Calculated properties

Ca2Ti3O8 (space group #12) was studied in DD-RSH-CAM, where its calculated bandgap equals 5.86 eV.
CaPb15Te16 (space group #229) was studied in HSEsol, where its calculated bandgap equals 1.06 eV.